Task: estimate the hybrid DFT (HSE06) result for a fluorine–fluorine defect pair (F$_{O}$–F$_{O}$) in sapphire (aluminium oxide) (charge -1, spin 1/2, about C1 symmetry, nucleus: Al with 1 F at 1.89 Å and 2 O at 1.89 to 1.93 Å, with the most spin) (remark: this charge is never the stable one).
Answer: quadrupole coupling constant C$_Q$(²⁷Al) 13.6 MHz, EFG asymmetry parameter η 0.25, Voronoi spin population of the atom 0.239 electrons, site-projected net spin of s character (PAW sphere) 0.002 electrons, p-orbital spin population in the atom's PAW sphere 0.082 electrons and d-projected spin magnetization within the atom's PAW sphere 0.025 electrons

Q: What does hybrid DFT (HSE06) give for Mg on Al's site next to Zr on Al's site in wurtzite AlN [P63mc] (charge -1, spin 1/2, about Cs symmetry, nucleus: Al with 4 N at 1.86 to 1.91 Å, 3.3 Å from the atom with the most spin, mean of 2 alike)?
A: The quadrupole coupling constant C$_Q$(²⁷Al) is -3.29 MHz, the EFG asymmetry parameter η is 0.64, the Voronoi spin population of the atom is 0.012 electrons, the site-projected net spin of s character (PAW sphere) is 0.001 electrons, the p-orbital spin population in the atom's PAW sphere is 0.003 electrons and the d-projected spin magnetization within the atom's PAW sphere is 0.002 electrons.